Calculated properties

According to LAK on r2SCAN geometries, an O atom (bonded to 1 In, 1 Ga and 2 Zn; 3.78 Å from the defect) at an O vacancy (charge +2; the missing O was bonded to 1 In, 1 Ga and 2 Zn; nearest metals Ga at 2.0 Å, Zn at 2.1 Å, Zn at 2.2 Å, In at 2.4 Å and Ga at 3.5 Å) in a-InGaZnO4 (remark: such values missed their lab check; a learned potential made the glass; the sign means little, as η is near 1) has a quadrupole coupling C_Q of ¹⁷O of -2.24 MHz.